According to LAK ΔSCF on r2SCAN geometries, an In atom (with a share of the trapped electrons; neighbours O at 2.10, 2.15, 2.18, 2.47 and 2.50 Å; nearest metal Zn at 2.94 Å; 4.96 Å from the defect) at interstitial H (charge -1; as a hydroxyl; nearest metals Zn at 2.5 Å, Ga at 2.6 Å, In at 2.7 Å, Zn at 2.8 Å and Ga at 3.0 Å) in low-density amorphous InGaZnO4 (5.53 g/cm³) (remark: not checked against measurements; a learned potential made the glass; the structure isn't a minimum in HSE06; metals trap two of the electrons, and in HSE06 such forms are almost never as stable as charge +1; includes a lasting rearrangement of the glass; without the cell's charged background, about 0.2 eV higher per unit of positive charge) has an In 3d XPS binding energy shift vs. the mean over In atoms in the defect-free film of -0.03 eV.